| Crystal | Symmetry | Method | Volume [Å³/atom] |
|---|---|---|---|
| CuInRhZr | F4̄3m, no. 216 | PET-OMat-S (machine-learned potential) | 17.1 |